Computed values

Task: estimate the DFT-r2SCAN result for trigonal Mg6S2SeTe3 (space group P31m, #157) (remark: doubtful).
Answer: hole effective mass m_h* harmonically averaged over directions 0.515 mₑ

Task: estimate the DFT-PBEsol result for orthorhombic Ag2Al6NiPt (space group Amm2, #38).
Answer: V/N 15 Å3/atom

Task: estimate the DFT (LDA) result for hexagonal CdGa2HfO6 (space group P-6m2, #187).
Answer: E_form -2.0 eV atom⁻¹

Task: estimate the DFT-HSE06 result for rhombohedral AgInSeTe (space group R3m, #160) (+2.4% biaxial strain in the (0001) plane) (remark: doubtful).
Answer: mean carrier speed at the Fermi energy 3.959 10⁵ m/s

Q: What does DFT-r2SCAN give for rhombohedral N2SrZr (space group R-3m, #166) (remark: without LO-TO splitting)?
A: The ω_max(Γ) is 598 cm-1.

Q: What does AM05 give for tetragonal AgCu2GaTe4 (space group I-42m, #121) (+1% biaxial strain in the (001) plane)?
A: The theoretical electronic band gap is 0.0 eV.

Q: What does RS-DDH give for NaBaTeF (space group P4/nmm)?
A: The theoretical smallest direct gap is 3.968 eV.

Q: What does DFT-PBEsol give for orthorhombic Al4Cu2NiPt (space group Fmm2, #42)?
A: The theoretical electronic band gap is 0.0 eV.

Q: What does DFT (LDA) give for triclinic C24H22N2O4 (space group P-1, #2)?
A: The electron effective mass is 2.42 mₑ.

Q: What does PET-MAD-S 1.6 (machine-learned potential) give for trigonal AsB4NP2 (space group P3m1, #156)?
A: The V/N is 11 Å3/atom.

Task: estimate the BEEF-vdW result for orthorhombic GaMg3Sn4 (space group Pmmm, #47).
Answer: mean density of states in a window of roughly ±0.2 eV centred on E_F 0.466 states/eV per atom

Task: estimate the OFR2 result for tetragonal Au2PtTi3 (space group P4/mmm, #123) (on the lattice of Sc3PtAu2).
Answer: mean density of states in a window of roughly ±0.2 eV centred on E_F 1.761 states/eV per atom

Q: What does DFT-r2SCAN give for Ca2Rh3Zn (space group R-3m)?
A: The mean density of states in a window of roughly ±0.2 eV centred on E_F is 0.760 states/eV per atom.

Q: What does r2SCANh give for RuO4 (space group C2/c)?
A: The theoretical smallest direct gap is 3.359 eV.

Q: What does DFT-r2SCAN give for rhombohedral S2Sc4Se (space group R-3m, #166)?
A: The mean density of states in a window of roughly ±0.2 eV centred on E_F is 0.551 states/eV per atom.

Task: estimate the LAK result for trigonal SSe7Sn3Ti (space group P3m1, #156) (+1.5% biaxial strain in the (0001) plane, other dimensions held).
Answer: theoretical smallest direct gap 0.686 eV